compound; symmetry; case; functional; remark; result; expt.
ZrSeS2; -; Hf substituting for Zr (next to 4 S and 4 Se) in a sheet, 1 in 8; r²SCAN; doubtful; ionization potential 6.01 eV; -
HfTiO4; P21212; neutral missing Ti atom, 24-atom cell; PBE+U; -; "calculated widest band gap in the vicinity of the Fermi level 2.532 eV; calculated E_LUMO − E_HOMO 0.000 eV"; HfTiO4 (orthorhombic, Pbcn): optical gap = 3.42 eV (film, as deposited, indirect allowed transition, XPS Hf:Ti 0.48:0.52, optical absorption)
alpha-Co (0001) surface; P63/mmc; 17.8 Å film; WC; doubtful: it includes the strain energy of another functional's geometry; surface energy 2.49 J m-2; Co (β (HCP), P63/mmc): mean surface energy = 2.1 J/m²
chalcopyrite CdGeAs2 (110) surface; I-42d; 8.4 Å film; GGA-PBEsol; -; ionization potential 4.98 eV; -
Mo4S4SeTe3; P3m1; Cl at the S position (site 3 of 4), 8.33% Cl; PBE+D3(BJ); doubtful; electronic DOS in a window of about ±0.4 eV centered on the Fermi energy 0.158 states/eV per atom; -
CsKNa2; P4/mmm; -; WC; -; electronic DOS in a window of about ±0.4 eV centered on the Fermi energy 0.680 states/eV per atom; -
W4MoS10; Cm; sheet, 2 layers; vdW-DF2; doubtful; EA 4.30 eV; -
Nb2VCN2 (001) surface; I4/mmm; 20.0 Å film; PET-OMat-S (machine-learned potential); -; surface energy 0.26 J m-2; -
LiNbS3 (11-20) surface; R3c; 9.5 Å film; SevenNet-l3i5 (machine-learned potential); -; surface energy 0.27 J m-2; -
NiCuO4 (110) surface; Imma; 6.0 Å film; r²SCAN; -; magnetization M 0.17 μ_B/atom; -
Mo2SSe3; Pmn21; Cl at the Se position (site 1 of 3), 1 in 12; PBE+D3(BJ); -; "cell length a 3.232 Å; b lattice parameter 5.599 Å; c-axis lattice parameter 12.54 Å; average nearest-neighbor distance at the 3-coordinate dopant site 2.498 Å; lattice volume change on a per-atom basis -0.881 %"; -
GeSi3C4; Cm; -; GGA-PBE; -; average volume per atom 11.4 Å³ per atom; -
CaF2; Pmc21; (010) surface, 8.3 Å film; HSE06@PBE; -; calculated band gap 7.97 eV; bulk CaF2 (Fm-3m): band gap = 12.0 eV (298 K)
GaIn3N4; Cm; -; SCAN; doubtful: the gap is so narrow that the bands may be crossed or inverted; calculated band gap 0.13 eV; -
Pd2SiGe; P21; -; PET-OMAD-S (machine-learned potential); doubtful: it relaxed to a cell whose proportions differ from the given one's by over 8%; "modulus of rigidity (Hill average) 30.29 GPa; polycrystalline Young's modulus (Hill) 84.96 GPa; maximum zone-centre phonon frequency ω_max of the modelled cell 329.2 cm-1; mixing enthalpy with respect to P213 PdSi and P213 PdGe -3.248 meV atom⁻¹; Poisson's ratio νH in the Hill approximation 0.402; isotropic aggregate VP 4.586 km/s"; -
PbGeSSe (100) surface; Pmn21; 8.0 Å film; GGA-PBE; doubtful: it includes the strain energy of another functional's geometry; surface energy 0.16 J m-2; -
Pt2GeSi; -; (100)-oriented film, about 8 Å thick ({110} on the underlying tetragonal axes), with Pd for the outermost Ge; PW91; -; electronic DOS in a window of about ±0.2 eV centered on the Fermi energy 0.614 states/eV per atom; -
rocksalt CeTe (001) surface; -; 6.2 Å film; RPBE; -; work function φ 3.08 eV; -
Al5P3As2; I-4m2; neutral missing As atom, 50-atom cell; LDA; -; "calculated widest band gap in the vicinity of the Fermi level 0.730 eV; calculated E_LUMO − E_HOMO 0.000 eV"; -
GaAlP2; P1; Ge at the Ga position (site 2 of 3), 1 in 6; GGA-PBE; -; "cell length a 3.905 Å; b lattice parameter 6.388 Å; c-axis lattice parameter 10.28 Å; average nearest-neighbor distance at the 4-coordinate dopant site 2.436 Å; lattice volume change on a per-atom basis 0.587 %"; -
CoNiTi2O6; R3; -; r²SCAN; "not the ground state; doubtful"; directionally averaged hole effective mass (harmonic mean) 7.440 mₑ; -
Ba2SnO4; I4/mmm; (001) surface, 20.2 Å film; GGA-PBE; -; "average nearest-neighbor distance 2.278 Å; slab thickness d between the centres of the outermost atoms 17.60 Å; shortest nearest-neighbor distance 2.067 Å"; -
Mg2Zn3O5; Imm2; N at the O position (site 3 of 3), 10% N; HSE06+D4; -; calculated E_LUMO − E_HOMO 1.319 eV; -
GeSe; -; isolated sheet; HSEsol; -; ionization potential 4.47 eV; -
WMoGeSi3 (010) surface; Amm2; 4.6 Å film; r²SCAN; -; "average nearest-neighbor distance 2.523 Å; slab thickness d between the centres of the outermost atoms 2.955 Å; shortest nearest-neighbor distance 2.472 Å"; -
Al5In3Ga4Te2Se10; -; sheet; HSE; doubtful; EA 3.54 eV; -
LiAgTa2Te6; C2/m; -; GGA-PBEsol; -; electronic DOS in a window of about ±0.4 eV centered on the Fermi energy 0.238 states/eV per atom; -
CuMnSb; I-4m2; neutral Mn-on-Sb antisite defect, 24-atom cell; GGA-PBEsol; -; "electronic DOS in a window of about ±0.4 eV centered on the Fermi energy 0.468 states/eV per atom; spin polarisation in the vicinity of the Fermi level -14.22 %; total spin moment per cell 4.354 μB; largest atomic spin magnetic moment 3.793 μB"; -
In3Al4GaAs8; Amm2; -; LDA; -; average distance between Al and its 4 nearest neighbours 2.450 Å; -
InGaS2; R3m; isolated sheet, 1 layer; vdW-DF; -; cleaving energy 0.25 J m-2; -
TiGeO4; Cmmm; (010) surface, 13.0 Å film; WC; doubtful: it includes the strain energy of another functional's geometry; surface energy 0.94 J m-2; -
Y2ScAl5N8; P1; -; GGA-PBEsol; -; ΔHf -1.39 eV atom⁻¹; -